Computed values

AgZn4As3 (R-3m); PBEsol; N(E) within ~0.2 eV of EF 0.114 states/eV per atom
Cr5W2 (I4/mmm); r2SCAN; N(E) within ~0.2 eV of EF 0.629 states/eV per atom
PdAu8 (I4/mmm); r2SCAN; N(E) within ~0.2 eV of EF 0.275 states/eV per atom
TiAgCo2 (P4/mmm); WC; N(E) within ~0.2 eV of EF 0.697 states/eV per atom; average band velocity magnitude at EF 2.132 10⁵ m/s; spin polarisation of the electronic states near the Fermi level -87.90 %; maximum site-projected spin moment 0.696 Bohr magnetons
InFeIr2 (Fm-3m), keeping the MgFeIr2 lattice; LDA; N(E) within ~0.2 eV of EF 0.868 states/eV per atom; average band velocity magnitude at EF 2.269 10⁵ m/s; spin polarisation of the electronic states near the Fermi level -74.18 %; maximum site-projected spin moment 2.903 Bohr magnetons
CoNi4Al5 (P3m1), (0001) biaxial strain, ε = -3.6%; LDA; N(E) within ~0.2 eV of EF 0.710 states/eV per atom; spin polarisation of the electronic states near the Fermi level -18.61 %; maximum site-projected spin moment 0.879 Bohr magnetons; elastic strain energy 30.92 meV atom⁻¹; mean biaxial stress (tension positive) -12.13 GPa
Nb4Ta3Mo2 (P-3m1); MS1 (remark: doubtful); N(E) within ~0.2 eV of EF 0.984 states/eV per atom
A15 V3Pd (Pm-3n); r2SCAN+rVV10; N(E) within ~0.2 eV of EF 1.493 states/eV per atom